Computed values

Cs3Br2Cl3 (P4/mmm, no. 123) was studied in r²SCAN, where its average volume per atom equals 44.3 Å³ per atom.

CeMg4NiAg4 (P4/m) was studied in r²SCAN, where its average volume per atom equals 18.8 Å³ per atom.